First-principles data

monoclinic CoGeS (space group P2_1/c, #14); r2SCAN meta-GGA; ΔE_hull: 22 meV per atom; cohesive energy: 4.21 eV per atom; ρ: 6.34 g/cm^3